Computed values

crystal  symmetry  case  functional  remark  energy of formation [eV]
Cd₂Hg₃STe₄  Cm  V_Te× (site 4 of 4), 30-atom cell, from the pure elements  GGA-PBEsol  doubtful: it includes the strain energy of another functional's geometry  1.33
TaMo₃Se₆Te₂  Cm  V_Te× (next to 1 Mo and 2 Ta), 24-atom cell, from the pure elements  HSE  doubtful: it includes the strain energy of another functional's geometry  1.83